Formula & Space group & System & Method & Lowest optical phonon at the zone centre (negative if imaginary) [cm⁻¹] \\
\hline
alpha-NbO$_2$ & - & +0.5% biaxial strain in the (001) plane & DFT-PBEsol & 68.83 \\
TiNb$_3$Co$_8$ & P3m1 & - & PET-OMat-S (machine-learned potential) & 51.61 \\